Computed values

| crystal | case | functional | remark | result |
|---|---|---|---|---|
| P substituting for Cu at the coincidence interface of Al-terminated θ-CuAl2(001) with Ti(0001) | one impurity atom per 1.08 nm², near-coincidence match of 3:15 surface cells, in-plane rotation 15°, misfit accommodated by straining the titanium 0.1% and -3.6% | r²SCAN | not checked against measurements; an idealized interface, with no sites tried inside the Ti; the partner has distorted; the host has moments that may be an artifact; the interface was relaxed in a higher electronic state; the conductor would break within itself first; the fracture surfaces are metastable | free-surface segregation energy from a substitutional site in bulk CuAl2 (negative if bound) (solute on the Ti fracture surface) -2.47 eV |
| Ti substituting for Al at the coincidence interface of Al-terminated θ-CuAl2(001) with TiN(001) | one solute atom per 0.72 nm², matched at 1:4 surface cells, rotated by 0°, TiN strained by 0.3% and 0.3% | r²SCAN | not checked against measurements; an idealized interface, with no sites tried inside the TiN | free-surface segregation energy from a substitutional site in bulk CuAl2 (negative if bound) (solute on the TiN fracture surface) 3.39 eV |